Simulation summary

crystal, symmetry, system, theory, remark, result
4H-silicon carbide, -, "Fe-on-Si substitution (FeSi), 4H polytype, charge +1, spin 3/2, on the hexagonal site of Si, about C3v symmetry, nucleus: C with 4 Si at 1.88 to 1.89 Å, 4.74 Å from the atom with the most spin, mean of 3 alike", DD-PBE0 on HSE06 geometries, the ground state is unsure, isotropic HFCC for ¹³C 2.28 MHz; dipolar ¹³C hyperfine coupling constant T (A∥ = a_iso + 2T) 0.63 MHz; spin-up minus spin-down electron count in the atom's Voronoi cell 0.013 electrons
C, Fd-3m, "interstitial C, charge -1, spin 1/2, about C2v symmetry, nucleus: C with 3 C at 1.30 to 1.41 Å, part of the defect and with the most spin", HSE06 hybrid DFT, -, isotropic HFCC for ¹³C 83.2 MHz; dipolar ¹³C hyperfine coupling constant T (A∥ = a_iso + 2T) 78.0 MHz; spin-up minus spin-down electron count in the atom's Voronoi cell 0.658 electrons; s-orbital spin population in the atom's PAW sphere 0.026 electrons; Np↑ − Np↓ in the atom's PAW sphere 0.422 electrons